Simulation summary

When the (0001) surface of Fe₄Ni in R3̄m, rhombohedral (thickness t = 10.0 Å) is calculated with EAM (force field), the surface formation energy is 1.5 J/m2.
When the (100) surface of Ca₂Pd₂Bi in P4/mbm, tetragonal (thickness t = 3.9 Å) is calculated with r²SCAN, the surface formation energy is 0.9 J/m2.
When the (100) surface of PtNi₂ in C2/m, monoclinic (thickness t = 15.4 Å) is calculated with HSE06, the calculated E_gap is 0.0 eV.
When the (101) surface of CaFe₂Si₂ in I4/mmm, tetragonal (thickness t = 7.2 Å) is calculated with HSE06, the vacuum work function is 4.4 eV.
We ran HSE06 on LiBa₂CuP₂ in P6̄m2, hexagonal and found that its formation energy per atom is -1.0 eV/atom.
We ran SG4 on the (100) surface of Ag₂GeS₂Te in Imm2, orthorhombic (thickness t = 6.2 Å) and found that its ionisation energy is 5.1 eV.
When Mg₂Y₄MnCrB₂ in I4/mmm, tetragonal is calculated with SCAN+rVV10, the magnetic moment is 0.5 μB per atom.
When MgCdTe₂ in I4̄2d, tetragonal is calculated with MACE-MPA-0 (machine-learned potential), the formation energy per atom is -0.7 eV/atom.